r²SCAN+rVV10 run on OH-terminated amorphous SiO₂ (4.1 OH nm⁻²), band of the symmetric Si-O stretch of O bonded to two Si (mixed with the rock of CH3 bonded to Si; motion of the slab's own bonds; 2 modes per cell) at the reacting site after the step O-H* + O-SiMe2(NMe2)* → (O)2SiMe2* + HNMe2 (earlier: SiMe2(NMe2)2 binds at O-H and loses NMe2 as HNMe2), 1.5 nm² cell (remark: such values missed their lab check in r2SCAN+rVV10; one small patch, and a learned potential made the glass; the product may have lower forms; less sure, as it couples to atoms that were held) finished: harmonic wavenumber of the lowest mode in the band = 731 cm-1, max. harmonic freq. in the band = 765 cm-1, harmonic vibrational frequency for an electric field normal to the surface = 731 cm-1, band position (harmonic, electric vector parallel to the surface) = 757 cm-1